First-principles data

When Al₆Ca₆Ga₆Hf₆La₆O₄₈SbSc (#1) is calculated with HSE06, with a core hole and no reference, the site-averaged oxygen 1s XPS binding energy by the HSE06 core-hole method is 528.28 eV. We ran HSE06, with a core hole and no reference on LaNb₇O₁₉ (#150) and found that its site-averaged oxygen 1s XPS binding energy by the HSE06 core-hole method is 526.62 eV. We ran HSE06, with a core hole and no reference on BiCu₂O₆P (#62) (element: O) and found that its site-averaged oxygen 1s XPS binding energy by the HSE06 core-hole method is 527.64 eV.